{"compound": "La₂Sc₂In₂O", "space_group": "I4/mmm", "system": "neutral hydrogen at an interstitial site, 35-atom supercell, referenced to the pure elements", "method": "MACE-MPA-0 (machine-learned potential)", "formation energy [eV]": -0.67}